Calculated properties

TaNi6Sn in P4/mmm by MACE-MPA-0 (machine-learned potential) → single-crystal elastic constant C44 109.3 GPa, ν_H 0.291, longitudinal sound speed in the polycrystalline material 5.409 km/s, transverse wave speed c_T in a polycrystalline solid 2.939 km/s, Debye temperature Θ_D from the average sound velocity 419.2 K